Calculated properties

With SCAN, we obtain for Co2PtPdSi2 (space group No. 99) (remark: doubtful: it includes the strain energy of another functional's geometry) a ΔH_f of -0.54 eV/atom.

Calculations on Cs3Rb3ZnHg2Te3 (space group No. 44) with PBEsol (remark: doubtful) yield an average electron effective mass of 0.32 mₑ.

Calculations on Cs2CdS2 (space group Ibam) with r²SCAN+D3(BJ)-ATM yield a volume per atom of 34.6 Å³ per atom.

With PBEsol, we obtain for Ga5AsSb4 (space group No. 44) (remark: without LO-TO splitting) a highest-frequency Γ mode without LO–TO splitting of 246 cm^-1.